Task: estimate the PBEsol ΔSCF on r²SCAN+rVV10 geometries result for a surface Ru atom (bonded to 9 Ru, and to I of the adsorbate; level with the adsorbate-free surface's top heavy atom; one of 11 alike) beside reacted SiI4 (split into Si (on Ru) and 4 × I (on Ru)) on pristine ruthenium (0001) substrate (coverage = 0.99/nm2) (remark: its lab check passed, but had no case like this; other products may be lower).
Answer: core-level Ru 3d5/2 binding energy (from the Fermi level, calibrated to one measured line) 279.75 eV and core-level Ru 3d5/2 binding-energy shift (relative to the substrate's own line) -0.25 eV